According to rev-vdW-DF2, a single W dopant replacing a host atom 4.4 Å under the Ru(10-11) surface (remark: this method missed its lab check on pure metals) has a ΔE_sub (W from W(s), Ru to Ru(s)) of -0.27 eV.
According to transition-state theory on r2SCAN+rVV10, the reaction O-AlMe(OiPr)* + OH → O-Al(OH)(OiPr)* + Me (ligand's substitution by a radical; following O-H* + AlMe2(OiPr) → O-AlMe(OiPr)* + CH4; the grafted Al is bonded to one O and one OH of the surface) on α-cristobalite SiO2(101) with 4.9 single silanols per nm² (1.63 nm² cell) (remark: not checked against measurements; a barrierless path may exist; an electron probably moves on adsorption; the saddle may be that of another motion; the surface has already gained unpaired spins) has a log10 k_ads→TS (k in s⁻¹) at 100 °C of 7.5, a log10 k_ads→TS (k in s⁻¹) at 200 °C of 8.6, a log10 k_ads→TS (k in s⁻¹) at 300 °C of 9.3 and a log10 k_ads→TS (k in s⁻¹) at 400 °C of 9.8.
At the DD-RSH-CAM level, interstitial Li in cubic SrTiO3 [Pm-3m] shows a nearest-neighbour Li–O distance, charge state +1 of 1.87 Å.
According to DFT-r2SCAN, diffusion of the pair of substitutional S and a vacancy on Si sites along the Σ3 (111)[1-10] symmetric tilt grain boundary in fluorite NiSi2 (remark: not checked against measurements) has a defect formation energy at the boundary minus that of the same defect in bulk NiSi2 of -0.10 eV.
According to PBE0-D3(BJ)//ωB97X-D3(BJ), the reactant complex of the gas-phase oxidative addition Pt(CH3)2(CO) + SiH2Cl2 → Pt(SiH2Cl)(CH3)2Cl(CO) (singlet) (remark: not checked against measurements) has a H_rel (298 K, separated reactants as zero) of -92.8 kJ/mol.
At the ωB97X-D3(BJ) level, the product complex of the gas-phase protolysis Rh(MeCp)(chd) + CH3CH2OH → Rh(CH3CH2O)(chd) + MeCpH (singlet; MeCpH: 1-methylcyclopentadiene, chd: 1,3-cyclohexadiene) shows a S_rel (298 K, 1 bar, separated reactants as zero) of -173.3 J/(mol K) and a sum of Hirshfeld atomic charges Σq over the fragment from reactant 1 of 0.29 e.
According to HSE06 on r2SCAN geometries, interstitial N at the C core of the basal 90° Shockley partial in SiC [P63mc] (4H polytype, Burgers vector 1/3⟨1-100⟩, line along ⟨11-20⟩, glide plane (0001), core structure: glide set, with the single-period reconstruction, one defect per 12.3 Å of line) (remark: not checked against measurements) has a 0/-1 charge-state transition energy in the bulk crystal, away from the dislocation, referenced to the bulk valence band edge of 1.99 eV.
At the rev-vdW-DF2 level, C2H4 adsorbed on Al/Cu-terminated θ-CuAl2 (101) slab shows a ΔE_ZPE,ads of 0.01 eV, a net Bader charge of the adsorbate of -1.27 e, an adsorption-induced work function shift Δφ for a surface area of 1.41 nm² per adsorbate of -0.06 eV and a highest harmonic vibrational frequency of the adsorbate of 2957 1/cm.
At the DFT-r2SCAN level, vacancy-mediated migration of copper in orthorhombic IrSi [No. 62] (on Ir's site, paired with a vacancy of Ir, axes b < a < c) (remark: not checked against measurements) shows an Eb(solute–vacancy), with Eb > 0 for attraction of 0.06 eV.
According to PBEsol on HSE06 geometries, Cl on O's site next to a vacancy of O in monoclinic ZrO2 [P21/c] (charge 0, spin 1/2, on the O site with 3 Zr at a mean 2.09 Å and the O site with 3 Zr at a mean 2.09 Å, about C1 symmetry, nucleus: Zr with 7 O at 2.07 to 2.27 Å, 3.09 Å from the atom with the most spin) (remark: hardly checked against measurements for such a metal; the orbital term is left out, and may be large; the isotropic part lacks core polarization) has a ⁹¹Zr anisotropic hyperfine coupling constant b (A∥ = a + 2b) of -6.92 MHz.
According to HSE06 on r2SCAN geometries, a Ga atom (bonded to 4 O; 2.71 Å from the defect) at interstitial H (charge +1; as a hydroxyl; nearest metals Zn at 2.4 Å, Zn at 2.4 Å, Zn at 2.6 Å, Ga at 2.7 Å and Zn at 2.7 Å) in non-crystalline Ga-Zn oxide of metal composition Ga:Zn = 1:1 (remark: such values missed their lab check; a learned potential made the glass; includes a lasting rearrangement of the glass) has a C_Q (e²qQ/h) of ⁷¹Ga of 9.8 MHz.
According to LAK on r2SCAN geometries, the P-4m2 phase of GaAlAs2 in which oxygen substitutes for 6.25% of the arsenic atoms (1.4×10²¹ dopants per cm³) (ordered alloy, periodic array of neutral dopants, at the undoped r2SCAN lattice, site symmetry mm2, no spin-orbit coupling) (remark: not checked against measurements; another form is close in energy, and other methods may prefer it) has an Ec(Γ) − E_CBM in the undoped host of 0.142 eV and a height of the conduction valley at 0.94 of the Γ-to-M distance above the conduction band minimum in the pristine host of 0.247 eV.